Computed values

CH3O-precovered (7.8 nm⁻²), Si-terminated NbSi2(10-12) with adsorbed SiH3SiH2SiH2 (1.53 nm² of surface per periodic cell) was studied in optB88-vdW//rev-vdW-DF2 (remark: the same calculation in rev-vdW-DF2 missed its lab check on clean surfaces; the surface itself rearranges; the layer rearranges into a higher form than its reference, and a lower one may exist; an adsorbed state may be short-lived), where its change in adsorption energy from the clean surface (positive if weaker) equals 1.75 eV.

An O atom (in GaHO; bonded to H and Ga, and to Hf of the surface) of the adsorbed product of the step O-H* + O-Ga(OH)2* → (O)2Ga(OH)* + H2O (earlier: GaMe3 binds at O-H and loses Me as CH4, then H2O replaces the grafted group's Me with OH, releasing CH4 (twice)) on hydroxylated m-HfO2(-111) with terminal and bridging OH coverages of 2.3 and 2.3 nm⁻² (coverage 0.76 × 10¹⁴ cm⁻²) was studied in PBEsol ΔSCF on r2SCAN+rVV10 geometries (remark: not checked against measurements; the product may have lower forms), where its core-level O 1s binding-energy shift (relative to O bonded to 2 H in gaseous H2O) equals -2.55 eV.

polar o-Hf0.5Zr0.5O2 co-doped with cation-site Al (6.25%) and anion-site H (3.12%) (stress-free, one Hf15Zr15Al2O62H2 SQS, homogeneous ferroelectric reversal along the tetragonal-mediated path) was studied in r2SCAN+rVV10, where its volume per cation site (at the transition state) equals 33.40 Å³ and its calculated band gap (at the transition state) equals 4.55 eV.

Within RPBE//r2SCAN+rVV10, the reaction Te (adatom) + P (top layer) → Te (top layer) + P (adatom) (incorporation of an adatom) on bare (110) face of GaP (calculated in a cell of 1.25 square nanometers) (remark: not checked against measurements) is found to have an incorporation energy (negative if favourable) of 0.25 eV.

The recoil ejection of MoO from the surface of Mo(110), with half a layer of O in threefold hollows (2×1), then modified (added F: 7.2 per nm²) (kick along the outward normal to the group MoO as a whole with ligands that it shared with its neighbours, which has 10 Mo-Mo, 1 Mo-F, 1 Mo-O and 2 O-Mo bonds to the surface and whose Mo lies 1.42 Å below the highest atom, 1.12 nm² cell at 0 K) was studied in DFT (r2SCAN), where its mean length of its Mo-Mo bonds to the surface (before the kick) equals 2.91 Å, its length of its Mo-F bond to the surface (before the kick) equals 2.11 Å, its length of its Mo-O bond to the surface (before the kick) equals 2.04 Å, its mean length of its O-Mo bonds to the surface (before the kick) equals 2.02 Å, its Mo-O bond length within the group (before the kick) equals 2.04 Å and its total Bader charge of the group (before the kick) equals -0.07 e.

The La–vacancy complex (La_Al–V_O) in α-aluminium oxide (net spin moment: 1 μB for charge +1, 0 μB for charge 0) was studied in DFT (r2SCAN) (remark: such values missed their lab check), where its emission width at 0 K (electron capture at charge +1) equals 0.68 eV and its emission width at 0 K (hole capture at charge 0) equals 0.70 eV.

The reaction N-H* + N-Al(NH2)2* → (N)2Al(NH2)* + NH3 (condensation; following N-H* + AlMe3 → N-AlMe2* + CH4 and then N-AlMe2* + NH3 → N-AlMe(NH2)* + CH4 and then N-AlMe(NH2)* + NH3 → N-Al(NH2)2* + CH4; the grafted Al is bonded to one N and one NH2 of the surface) on AlN(10-10) with NH2 and H coadsorbed on all surface Al and N sites, respectively (one per site) (calculated in a cell of 0.93 square nanometers) was studied in r2SCAN+rVV10 (remark: may be largely strain), where its length of the new Al-N bond in the product equals 1.83 Å.

an O vacancy near the interface of HfO2 on Si(001) (2.7 Å into the amorphous HfO2 from interface 1, the upper (001) face of Si against HfO2, total charge 0, reaction: the O vacancy + H2 → 2 H on its cations) was studied in DFT (r2SCAN) (remark: one path at one site in one model; the start was held apart, and is no minimum; the H2 is bound to the site; a doubtful saddle; no saddle lies above both ends; not checked against measurements), where its forward barrier equals 0.00 eV.

Within DFT (r2SCAN), hydrogen interstitial defect in amorphous In-Ga-Zn oxide of metal composition In:Ga:Zn = 5:1:3 (model 4 (168 atoms/cell), Fermi level at EC, reservoir ½H2) (remark: a learned potential made the glass; the activation energy is too high, to judge by measurements) is found to have a lowest formation energy plus long-range migration barrier (charge +1) of -0.31 eV.

the reaction TaCp2N* → TaCp2* + N* on N-terminated ε-TaN(10-11) was studied in harmonic transition-state theory on rev-vdW-DF2 (remark: this method missed its lab check on barriers; an adsorbate's ring lies on the surface, and has nearly left its metal; the saddle has no imaginary mode on a rigid slab; the barrier may be far too high, as the path may not begin at the reactant's lowest pose), where its log10 of the forward rate constant in s⁻¹ (200 °C) equals -3.9, its log10 of the forward rate constant in s⁻¹ (300 °C) equals -1.1 and its log10 of the forward rate constant in s⁻¹ (400 °C) equals 0.8.

Within DD-r2SCAN, the Sc–vacancy complex (Sc_Hf–V_O) in ordered Hf0.5Zr0.5O2 (Pc) (on the O sublattice with 2 Hf and 1 Zr neighbours, average bond length 2.11 Å, total magnetization 1 μB for q = -2 and 0 μB for q = -3, in a metastable structure at q = -2) (remark: the pair isn't bound at some charges) is found to have a mass-weighted displacement ΔQ between the charge states (-2/-3) of 4.98 amu^½ Å and a largest displacement of an atom between the charge states (-2/-3) of 0.50 Å.

Within HSE06-D3(BJ)//r2SCAN+rVV10, the ligand transfer F* + SiI4 → I* + SiFI3, which hands I to a top Li atom (originally bonded to 5 F) on (100) LiF (simulation cell with a 1.18 nm² cross-section parallel to the surface) (remark: not checked against measurements) is found to have an adsorption energy before reaction (negative if bound) of -0.98 eV, a reaction energy (from the separated reactants to the adsorbed products, before desorption) of -0.25 eV and a reaction energy (from the separated reactants to the separated products, in the surface's lowest form found) of -0.25 eV.

Within DD-PBE0 on r2SCAN+rVV10 geometries, perovskite SrZrO3 with 2 Na for Sr and 1 O vacancy in 8 formula units (lowest arrangement found, stress-free, space group Pm) (remark: not checked against measurements) is found to have a calculated band gap of 4.87 eV.

Within transition-state theory on RPBE with r2SCAN+rVV10's prefactor, a single Co adatom on Ir(111) under 3% of biaxial compression (remark: not checked against measurements; only a scale, as the barrier is under 3 kT) is found to have a rate per path of hopping in the easiest direction (400 °C) of 1.3e+11 s⁻¹.

Within HSE06 (partly with r2SCAN force constants) + T-matrix and Boltzmann transport, substitutional K on the Ga site (K_Ga) in β-gallia (q = -2 defects on Ga(oct) sites at 1E20/cm³, excl. free-carrier scattering) (remark: the same calculation in r2SCAN missed its lab check on dopants that give free carriers; the defect's scattering is probably a little low) is found to have a mean phonon-defect scattering rate (1.5 THz) of 3.6 ns⁻¹, a mean phonon-defect scattering rate (2 THz) of 16 ns⁻¹, a mean phonon-defect scattering rate (3 THz) of 100 ns⁻¹, a mean phonon-defect scattering rate (4 THz) of 100 ns⁻¹ and a mean phonon-defect scattering rate (6 THz) of 88 ns⁻¹.

Within DFT (LDA), perovskite (CaTiO3)_8 containing 1 Ca-site Nd and 1 Ti-site Al (single SQS cell clamped at its stress-free shape and volume, P1 space group, pseudocubic setting with a ≤ b ≤ c, one domain, T = 0 K) (remark: the same calculation in r2SCAN+rVV10 missed its lab check; the perovskite cell's tilts and polarity may come from its cation order; the cell is polar, so this may be a frozen ferroelectric's response; r2SCAN+rVV10 overestimates undoped CaTiO3's permittivity) is found to have a permittivity between fields of ±1 MV/cm (along b) of 99.8, a polarization induced by 1 MV/cm (along b, in the stiffer sense) of 8.71 μC/cm², an energy density stored at 1 MV/cm (along b, in the stiffer sense) of 3.97 J/cm³, a polarization induced by 1 MV/cm (along b, in the softer sense) of 8.79 μC/cm² and an energy density stored at 1 MV/cm (along b, in the softer sense) of 3.97 J/cm³.

Within LDA on r2SCAN+rVV10 geometries, a freestanding (010)-oriented HfO2 thin film 6 cation layers thick, cut from the ferroelectric orthorhombic Pca2_1 phase (polar axis c, 2×1 cell, bare, doped with 2 Y for Hf and 1 O vacancy per 53 Å² cell, dopants in the second cation layer at the face with the higher vacuum level before doping) (remark: the same calculation in r2SCAN+rVV10 missed its lab check; includes the doped film's leaving its phase with the dopants in the middle) is found to have a segregation energy from the film's middle (negative if favorable) of 0.328 eV per Y.

Within hybrid DFT (HSE06), Cr on Mg's site in MgZn3Se4 (P-43m) (an ordered alloy) (remark: this method missed its lab check) is found to have a highest stable charge of 1 e and a lowest stable charge of -1 e.

Within transition-state theory on RPBE with PBEsol's prefactor, a single Cr adatom at an A step (with a square microfacet) of Ru(0001) (remark: the same calculation in r2SCAN+rVV10 missed its lab check on barriers; functionals disagree on its spin; the prefactor is assumed, and may be tenfold off) is found to have a rate per path of descending the step by exchange (25 °C) of 120000 s⁻¹, a rate per path of descending the step by exchange (100 °C) of 4.8e+06 s⁻¹, a rate per path of descending the step by exchange (250 °C) of 3.1e+08 s⁻¹ and a rate per path of descending the step by exchange (400 °C) of 3.2e+09 s⁻¹.

F at the Σ11 (113)[1-10] STGB of Al (fcc) (substituted for Al, areal solute concentration 1.08 atoms/nm²) was studied in r2SCAN + Landauer transport (remark: this method missed its lab check on pure metals' clean boundaries; may not be converged), where its specific resistance added to the clean boundary's equals 0.056 fΩ m², its specific resistance equals 0.402 fΩ m², its mean electron reflection probability equals 36.6 % and its Landauer conductance per area equals 0.9098 ×10¹⁵ S/m².

Within r2SCAN with half a core hole, an O atom (of a hydroxyl; neighbours In at 2.14 Å (which has 6 O), In at 2.31 Å (6 O), In at 2.46 Å (6 O); H at 0.977 Å; 0.98 Å from the defect) at interstitial H (charge +1; as a hydroxyl; nearest metals In at 2.6 Å, In at 2.7 Å, In at 2.8 Å, Ga at 2.8 Å and In at 2.9 Å) in amorphous In-Ga-Zn oxide (In:Ga:Zn = 3:1:2) (1 eV broadening, energy scale calibrated to ZnO's measured peak) (remark: such values missed their lab check; a learned potential made the glass) is found to have an onset of the O K-edge absorption (where the cross-section reaches 0.25 Mb) of 533.30 eV, a centroid of the O K-edge absorption (over 528 to 548 eV) of 539.62 eV, a peak energy of the O K-edge absorption (1st of 3 peaks) of 534.8 eV, a peak energy of the O K-edge absorption (2nd of 3 peaks) of 536.5 eV and a peak energy of the O K-edge absorption (3rd of 3 peaks) of 539.5 eV.

A surface Ga atom (bonded to 3 N, and to F of the adsorbate; 0.1 Å below the adsorbate-free surface's top heavy atom; Ga-N 1.89 to 1.94 Å, Ga-adsorbate F 1.92 Å) beside intact adsorbed SiF4 on bare GaN(10-10) (coverage 1.01 per nm²) was studied in HSE06 ΔSCF on r2SCAN+rVV10 geometries (remark: its lab check passed, but had no case like this; partly dissociated, with a bond stretched by over 18%; its calibration, in a metal, may not carry over), where its core-level Ga 2p3/2 binding energy (from the vacuum level of the adsorbate-free surface, calibrated to one measured line) equals 1122.72 eV.

CCF3(a) → CCF2(a) + F(a) on the Rh(100) facet was studied in harmonic transition-state theory on r2SCAN+rVV10//rev-vdW-DF2 (remark: the same calculation in rev-vdW-DF2 missed its lab check on barriers), where its log10 of the forward rate constant in s⁻¹ (200 °C) equals 2.5, its log10 of the forward rate constant in s⁻¹ (300 °C) equals 4.4, its log10 of the forward rate constant in s⁻¹ (400 °C) equals 5.7 and its log10 of the backward rate constant in s⁻¹ (300 °C, per site at unit coverages) equals 3.8.

Rh on Zn's site in wurtzite ZnO (P63mc) (charge +1, spin 1, about C3v symmetry, nucleus: Zn with 4 O at 1.94 to 2.01 Å, 2.99 Å from the atom with the most spin, mean of 3 alike) was studied in r2SCAN on HSE06 geometries, where its quadrupole coupling eQVzz/h of ⁶⁷Zn equals 20.2 MHz and its net spin on the atom (in its Voronoi cell) equals -0.001 electrons.